IrSi (space group Pnma, No. 62), solute Cd atoms, rich limits set by the pure elements or spontaneous vacancies, ignoring other compounds by optB86b-vdW on r²SCAN geometries (remark: the same calculation in r2SCAN missed its lab check; this route is in doubt) => equilibrium activation energy of diffusion by Si vacancies, from its most stable site (Ir-rich) 3.12 eV, equilibrium activation energy of diffusion by Si vacancies, from its most stable site (Si-rich) 6.75 eV
NbSi2 (space group P6222), dissolved Ag, rich limits set by the pure elements or spontaneous vacancies, ignoring other compounds by r2SCAN (remark: this method missed its lab check) => equilibrium activation energy of diffusion by Si vacancies, from its most stable site (Nb-rich) 2.37 eV, equilibrium activation energy of diffusion by Si vacancies, from its most stable site (Si-rich) 3.17 eV